Simulation summary

monoclinic Mg2Au3Ag4 (C2/m), neutral interstitial magnesium, simulation box of 36 atoms by r²SCAN+SOC → DOS near E_F (about ±0.4 eV) 0.260 states/eV per atom